Simulation summary

At the HSE06 hybrid DFT level, germanium-site scandium in rutile GeO2 (charge 0, spin 1/2, about Cs symmetry, nucleus: Ge with 6 O at 1.88 to 1.91 Å, 4.32 Å from the atom with the most spin, mean of 2 alike) shows a germanium-73 quadrupole coupling constant (QCC) of 16.2 MHz, a quadrupole asymmetry parameter of 0.54 and a ∫(ρ↑ − ρ↓) dV over the atom's Voronoi cell of 0.000 electrons.